Computed values

Cu(CH3C(O)CHC(CH2)O)(acac) adsorbed on Al/Cu-terminated θ-CuAl2(101), acac: acetylacetonate by rev-vdW-DF2 (remark: some starts fell apart, so it may be short-lived) => Cu–C bond length in the adsorbate 2.27 Å, Cu–O bond length in the adsorbate 2.19 Å